Simulation summary

Q: What does LDA give for perovskite SrHfO$_{3}$ with 2 substitutional Na_Sr and 1 V_O in 8 formula units (0 K clamped monodomain response, lowest-energy atomic arrangement found, zero-stress geometry in Pm, axes a$_{pc}$ ≤ b$_{pc}$ ≤ c$_{pc}$) (remark: the same calculation in r2SCAN+rVV10 missed its lab check)?
A: The lowest principal static dielectric constant is 22.2, the middle eigenvalue of ε$_{static}$ is 26.8 and the highest principal value of the static permittivity tensor is 28.1.

Q: What does PBEsol give for perovskite BaTiO3 with 2 Sr for Ba and 2 Hf for Ti in 8 formula units (one quasi-random cell, stress-free, space group Cm, pseudocubic axes a ≤ b ≤ c, single domain at 0 K and fixed strain) (remark: the same calculation in r2SCAN+rVV10 missed its lab check; the cell is polar, so this may be a frozen ferroelectric's response)?
A: The lowest principal static dielectric constant is 30.0, the middle eigenvalue of ε$_{static}$ is 57.2 and the highest principal value of the static permittivity tensor is 59.2.